With HSE06, we obtain for Al5P3AsSb [R3m] a calculated smallest direct gap of 1.430 eV.